We ran DFT-r2SCAN on W-site Nb in tungstenite (WS2) (No. 194) (2H polytype, at the measured lattice, charge -1) (remark: such values missed their lab check, which had only other elements) and found that its initial-state S 2p core-level binding-energy shift relative to the perfect crystal, averaged over 6 atoms 2.4 Å from the defect center is -0.77 eV, its initial-state W 4f core-level binding-energy shift relative to the perfect crystal, averaged over 6 atoms 3.2 Å from the defect center is -0.52 eV and its initial-state S 2p core-level binding-energy shift relative to the perfect crystal, averaged over 3 atoms 4.0 Å from the defect center is -0.42 eV.

We ran DFT-r2SCAN on S-site O adjacent to the Mo vacancy in molybdenite (MoS2) (No. 194) (2H polytype, at the measured lattice, charge -2) (remark: such values missed their lab check, which had only other elements) and found that its initial-state chemical shift of the sulfur 2p binding energy for one atom 2.1 Å from the centre of the defect, referenced to the perfect lattice is 0.34 eV, its initial-state chemical shift of the molybdenum 3d binding energy for one atom 2.3 Å from the centre of the defect, referenced to the perfect lattice is -0.39 eV, its initial-state chemical shift of the molybdenum 3d binding energy for one atom 2.4 Å from the centre of the defect, referenced to the perfect lattice is -0.83 eV, its initial-state chemical shift of the sulfur 2p binding energy for one atom 2.4 Å from the centre of the defect, referenced to the perfect lattice is -1.78 eV, its initial-state chemical shift of the sulfur 2p binding energy for one atom 2.6 Å from the centre of the defect, referenced to the perfect lattice is 0.37 eV and its initial-state chemical shift of the sulfur 2p binding energy for one atom 2.9 Å from the centre of the defect, referenced to the perfect lattice is -1.60 eV.